First-principles data

1T-NbSe$_{2}$ (#164), uniaxially strained by +0.75% along [1$\bar{1}$00] / r2SCAN+D3(BJ) / lowest optical phonon at the zone centre (negative if imaginary): 153.1 cm⁻¹
Co$_{4}$Ge$_{4}$NbTa$_{3}$ (#215), uniaxially strained by +0.5% along [110] / r2SCAN meta-GGA / lowest optical phonon at the zone centre (negative if imaginary): 120.0 cm⁻¹
Cu$_{2}$GeMgS$_{2}$Te$_{2}$ (#42) / r2SCAN meta-GGA / lowest optical phonon at the zone centre (negative if imaginary): 56.85 cm⁻¹
InAl2NAs2 (Cm), on the lattice of InAl2NSb2 / SevenNet-0 (machine-learned potential) / lowest optical phonon at the zone centre (negative if imaginary): 35.75 cm⁻¹